Crystal; Space group; Case; Theory; Result; experiment
KBi3; Pm-3m; -; r2SCAN+rVV10; total magnetic moment per atom 0.00 Bohr magnetons per atom; -
NiGa; P6/mmm; -; r²SCAN; "density ρ 7.69 g/cc; decomposition energy ΔE_d (compound minus competing phases) -5 meV atom⁻¹; energy of cohesion 4.14 eV/atom; N(E_F) 0.37 per eV per atom"; -
Sn4O7; P42/m; (100) face; r²SCAN; surface energy σ 0.69 J m-2; -
RuP; P-1; (100) face; r²SCAN; surface energy σ 1.53 J m-2; -
ZnSi2O5; Cccm; -; r2SCAN, of the electrons alone, at long wavelengths; "Δn 0.046; RI 1.540"; -
zeta′-Au5Sn; -; -; r²SCAN; E_f -0.01 eV/atom; formation enthalpy -34.8 kJ/mol, or -0.0601 eV/atom (ζ′, hcp)
Pd3AuO4; Cmmm; -; r²SCAN; "density ρ 9.17 g/cc; decomposition energy ΔE_d (compound minus competing phases) 62 meV atom⁻¹; energy of cohesion 3.79 eV/atom; N(E_F) 0.05 per eV per atom"; -
GeIrSe; P21/c; -; G0W0 with the Wannier-Mott model (from r2SCAN); G0W0-BSE energy of the first direct exciton 1.62 eV; -
ordered RaHf0.5Ti0.5O3; Fm-3m; -; G0W0 with spin-orbit coupling; calculated VBM–CBM gap 4.13 eV; -
Cd2GaAsS2; Cmc21; -; HSE06; calculated VBM–CBM gap 1.58 eV; -
Be2(NH3)B2N2F4; P3; -; r2SCAN+rVV10; average volume per atom 10.2 A^3/atom; -
TiMoRu2; Fm-3m; (110) face; GGA-PBEsol; workfunction 4.59 eV; -
Cu2CdO4; I41/a; temperature: 900, bands: hse06, carriers: electrons, doping: 19; perturbation theory (r2SCAN); ion-clamped dielectric constant passed to AMSET 9.7; -
Fe4O3F5; Cmcm; -; r2SCAN+U; "mean free path at which the normalized cumulative κ_ph reaches 0.5 at 300 K in r²SCAN+U BTE calculations 18.6 nm; four-phonon contribution to the total scattering rate of heat-carrying phonons at 300 K (BTE, r2SCAN+U) 9.1 %; fraction of bulk lattice thermal conductivity retained at a grain size of 50 nm (300 K, r2SCAN+U) 70 %"; -
Ba3BiN; P63/mmc; -; AMSET without the carriers' screening of phonons (r2SCAN's bands fitted to HSE06's, with spin-orbit coupling); "relative contribution of polar optical phonons to hole scattering in the pure crystal at 300 K 99 %; thermoelectric power factor (PF) anisotropy ratio, best/worst axis, with hole doping optimized for the best axis (AMSET, T = 300 K) 1.7; p-type PF_max (AMSET, best axis, 300 K) 4.1 μW/(cm K²); p-type conductivity at p = 10¹⁹ cm⁻³ and 300 K (AMSET) 110 S/cm; AMSET carrier mobility at a p-type doping level of 10¹⁹ cm⁻³ and T = 300 K 68 cm² V⁻¹ s⁻¹"; -
ordered TlAgHg0.5Zn1.5As2Se6; P1; (101) face; r²SCAN; surface energy σ 0.34 J m-2; -